r²SCAN gives orthorhombic Sn2CuY3 [Pnma] a ρλ figure of merit along the worst transport axis of 70.5 ×10⁻¹⁶ Ω m². r2SCAN+rVV10 predicts that rhombohedral InBi3Se6 [R3m] has a n(Bi 6s) per atom summed over filled states of 2.0, a mean energy of the filled bismuth 6s states measured from the valence band edge of -10.47 eV, a n(Bi 6p) per atom summed over filled states of 2.3, a n(In 5s) per atom summed over filled states of 1.0, a mean energy of the filled indium 5s states measured from the valence band edge of -5.80 eV and a n(In 5p) per atom summed over filled states of 1.6. r²SCAN predicts that tetragonal Cu2SmGe2 [I4/mmm] has an average interband dielectric loss factor ε″ over the 800–2500 nm band of 22. r2SCAN+U gives Li2AlVO4 [P-1] a net spin moment of 0.00 μB per atom. r2SCAN+U predicts that krausite (KFe(SO4)2·H2O) has a ∂E_g/∂p of 26.5 meV/GPa, a calculated band gap volume deformation potential of -0.70 eV, a calculated volume deformation potential of the minimum direct band gap of -0.71 eV, a d ln μ/d ln V of the magnetic moment μ of 0.00 and an inverse volume compressibility of 26.5 GPa. r2SCAN+rVV10 gives triclinic C12H22Br2MgN10O6 [P-1] a n(C 2p) per atom summed over filled states of 2.7, a mean energy of the filled carbon 2p states measured from the valence band edge of -5.42 eV, a n(O 2p) per atom summed over filled states of 5.1, a mean energy of the filled oxygen 2p states measured from the valence band edge of -3.89 eV, a n(N 2p) per atom summed over filled states of 3.4 and a mean energy of the filled nitrogen 2p states measured from the valence band edge of -4.34 eV. r²SCAN gives Pt6Cu5Si [Immm] a V_zz at the Si nucleus of -0.97 ×10²¹ V/m² and a η_Q(Si) of 0.32. r²SCAN predicts that tetragonal Zr2Yb2O5Se2 [I4/mmm] has a closest Zr–O contact distance of 1.96 angstrom, a closest Yb–O contact distance of 2.46 angstrom and a closest Yb–Se contact distance of 2.99 angstrom. r²SCAN gives BiScWO6 [P-31c] an E_form of -2.48 eV per atom. r2SCAN+U+rVV10 predicts that trigonal CrCsGe2Cl8 [P-3] has a V_zz at the Cs nucleus of -4.31 ×10²¹ V/m², a η_Q(Cs) of 0.00, a size of the Cs NMR quadrupolar coupling C_Q of 0.357 MHz, a highest pure quadrupole resonance frequency of cesium of 0.077 MHz, a V_zz at the Cr nucleus of -0.125 ×10²¹ V/m² and a η_Q(Cr) of 0.00. HSE gives cubic ZnRhCoGe [F-43m] a calculated band gap of 0.00 eV. r²SCAN gives cubic TiFe2Sb [Fm-3m] a mean Bader effective charge Q_B of Fe of -0.40 e, a mean Bader effective charge Q_B of Ti of 1.24 e and a mean Bader effective charge Q_B of Sb of -0.44 e. r²SCAN predicts that tetragonal Rh5HfSc2Si2 [P4/mbm] has a closest Rh–Si contact distance of 2.38 angstrom, a closest Sc–Si contact distance of 2.71 angstrom and a closest Hf–Rh contact distance of 2.75 angstrom. r2SCAN+rVV10 predicts that rhombohedral Ce3Na5Te8 [R-3m] has a mean Bader effective charge Q_B of Na of 0.85 e, a mean Bader effective charge Q_B of Ce of 1.72 e and a mean Bader effective charge Q_B of Te of -1.18 e. r2SCAN+U predicts that trigonal OsCoCaO6 [P312] has an ab-plane effective electron mass of 6.3 mₑ and an electron m* (∥ c) of 14 mₑ. r²SCAN predicts that orthorhombic Zn3CaSr [Cmcm] has a calculated band gap of 0.00 eV.